Computed values

We ran r2SCAN+rVV10 with HSE06 band edges on P63/mmc MgMoN2(10-12) on C2/m Al2O3(100) and found that its hole barrier from MgMoN₂ into Al₂O₃ is 3.17 eV and its electron barrier from Al₂O₃ into MgMoN₂ is -2.19 eV.

When the Cmc2₁ HfGeTe₄(010)/F4̄3m BN(110) heterointerface is calculated with r2SCAN+rVV10 with HSE06 band edges, the hole barrier from HfGeTe₄ into BN is 3.08 eV and the electron barrier from BN into HfGeTe₄ is -2.06 eV.

When R3̄m RbSmO₂(101̄4)/F4̄3m AlP(110) is calculated with r2SCAN+rVV10, the work of separation (WoS) is 0.98 J m⁻², the minimum distance across the interface d_min is 1.77 Å and the interface dipole potential step ΔV is -3.31 eV.

When Pm-3m MgAg(100) on P21/c La2SiO5(100) is calculated with r2SCAN+rVV10 (remark: this method failed a lab check: work of separation), the work of separation (WoS) is 0.92 J m⁻².